DFT results

| compound | symmetry | case | method | result |
|---|---|---|---|---|
| monoclinic ordered VSe₀.₅Te₀.₅ | C2/m, no. 12 | - | LAK | magnetization M 0.94 μB/atom |
| Sc₂SeTe₂ | - | freestanding sheet | PBEsol | ionization potential (IP) 5.13 eV |
| rhombohedral BiSb₃S₃Te₃ | R3m, no. 160 | - | PBE+D3(BJ) | formation energy per atom -0.22 eV atom⁻¹ |
| monoclinic Co₃Ir₂Si₁₀ | C2/m, no. 12 | - | MACE-MPA-0 (machine-learned potential) | formation energy per atom -0.48 eV atom⁻¹ |